When RhPt3 [Pm-3m] (+1.2% biaxial strain in the (001) plane) is calculated with HISS, the calculated bandgap energy is 0.00 eV.

We ran EAM (force field) on NiCuAl [Imma] (at 6 GPa) and found that its volume is 13.1 A^3/atom.

When HfZrVSe6 [P312] is calculated with r2SCAN+rVV10, the calculated bandgap energy is 0.00 eV.

We ran r²SCAN on Sr3Sc2ZrO9 [P-3m1] and found that its ΔEf is -3.22 eV per atom.

When PuAl3 [Pm-3m] is calculated with r²SCAN (remark: not the ground state), the avg. Fermi velocity vF is 2.423 10⁵ m/s.

When Cu7Au [P-6m2] is calculated with OFR2 (remark: doubtful: it includes the strain energy of another functional's geometry), the ΔEf is 0.01 eV per atom.

We ran r2SCAN+D3(BJ) on W2VSnS8 [Imm2] and found that its near-Fermi-level density of states (DOS, window half-width ≈ 0.4 eV) is 0.206 states/eV per atom, its degree of spin polarisation around EF is 34.47 % and its highest spin moment of any atom is 1.239 μB.

When Co2Fe3Ni2 [R3m] is calculated with SevenNet-l3i5 (machine-learned potential), the volume is 11.2 A^3/atom.

We ran HSE06+D3(BJ) on NbPt2Se6 [C2/m] (remark: doubtful: it includes the strain energy of another functional's geometry) and found that its ΔEf is -0.48 eV per atom.

We ran SevenNet-0 (machine-learned potential) on Zr8Co2N [C2/m] and found that its volume is 18.9 A^3/atom.

When Pd6In2SnSb [P-6m2] is calculated with PET-OMat-S (machine-learned potential), the volume is 19.4 A^3/atom.

We ran PBEsol on BaCdNH [P6_3mc] and found that its median of the optical transition energies is 4.014 eV and its mh* (harmonic average over directions) is 1.099 m_e.

We ran HSE06 on BaIrRh2In4 [R-3m] (+3% biaxial strain in the (11-20) plane) and found that its near-Fermi-level density of states (DOS, window half-width ≈ 0.2 eV) is 0.425 states/eV per atom, its strain-induced change in total energy is 15.09 meV per atom and its mean in-plane stress (negative in compression) is 3.351 GPa.

When Ba2In7Sn [P-4m2] (-1.5% uniaxial strain along [110], other dimensions held) is calculated with PBEsol, the strain-induced change in total energy is 1.594 meV per atom and the uniaxial stress (+ tensile, − compressive) is -1.054 GPa.

When Hf4MnGa [P4/mcc] is calculated with SevenNet-0 (machine-learned potential), the bulk modulus B is 116 GPa.

We ran r²SCAN on Ca2Rh3Pt [R-3m] and found that its a-axis lattice constant is 5.312 Å, its lattice parameter c is 13.17 Å, its D_calc is 9.038 g/cm3, its avg. NN distance rNN is 2.813 Å, its smallest first-neighbour distance of platinum is 2.678 Å and its maximum distance from Pt to its first-shell neighbors is 2.678 Å.

We ran optB88-vdW on CsGaTe2 [Ama2] and found that its mh* (harmonic average over directions) is 0.957 m_e.

When MoIr3 [P6_3/mmc] (-1.5% uniaxial strain along [1-100]) is calculated with r²SCAN, the near-Fermi-level density of states (DOS, window half-width ≈ 0.2 eV) is 0.572 states/eV per atom, the strain-induced change in total energy is 5.754 meV per atom and the uniaxial stress (+ tensile, − compressive) is -8.555 GPa.

When Ti2Ta2Se7Te [Pm] is calculated with PET-OMAD-S (machine-learned potential) (remark: doubtful: it includes the strain energy of another functional's geometry), the ΔEf is -0.92 eV per atom.

When Ti3Pt2Cu2Al [Pmm2] is calculated with PBEsol, the D_calc is 9.743 g/cm3, the avg. NN distance rNN is 2.555 Å, the a-axis lattice constant is 4.426 Å, the unit-cell parameter b is 4.494 Å, the lattice parameter c is 5.894 Å and the mean distance between the platinum site and the 14 closest atoms is 2.834 Å.

When VClBr3 [Pmn2_1] (at 0.5 GPa) is calculated with rev-vdW-DF2, the net magnetization is 0.20 Bohr magnetons per atom.

When Ca3IrO6 [Fm-3m] is calculated with r²SCAN, the D_calc is 5.015 g/cm3, the avg. NN distance rNN is 2.128 Å, the a-axis lattice constant is 8.148 Å and the average first-shell bond length around the Ca site is 2.741 Å.

When MnGa2 [P4/mmm] is calculated with PBEsol, the ΔEf is -0.19 eV per atom.

When BaSnBi2 [Cmcm] is calculated with r²SCAN, the volume is 35.3 A^3/atom.

We ran HSE06+BSE on Rb2SnH5F [I4mm] (+2.25% uniaxial strain along [100]) and found that its median of the optical transition energies is 6.257 eV.

We ran revTPSS on SbAs3Te6 [P21/m] (+1.2% biaxial strain in the (001) plane) and found that its calculated direct gap Eg,dir is 0.554 eV.

When Sn2Hg2S3Te [R3m] is calculated with PET-MAD-S 1.6 (machine-learned potential), the volume is 32.8 A^3/atom.

When TiNbSi4 [F222] (-2.4% uniaxial strain along [010]) is calculated with LDA, the near-Fermi-level density of states (DOS, window half-width ≈ 0.2 eV) is 0.257 states/eV per atom.

We ran DD-RSH-CAM on lithium niobate-type magnesium titanate (+2% biaxial strain in the (0001) plane, other dimensions held) and found that its calculated bandgap energy is 6.61 eV. As measured, unstrained MgTiO3 (R-3) has a band gap of 3.7 eV (298 K).

When Li3RhH6 [C2/m] is calculated with DD-r2SCANH, the calculated direct gap Eg,dir is 5.546 eV.

We ran r²SCAN on MnNi5 [P-62m] and found that its wavenumber of the lowest-lying optical phonon at the Brillouin zone centre (negative if imaginary) is 145.0 cm-1.

When CoAuAgIn [I-4m2] (at 1.5 GPa) is calculated with r2SCAN+rVV10 (remark: doubtful), the net magnetization is 0.00 Bohr magnetons per atom.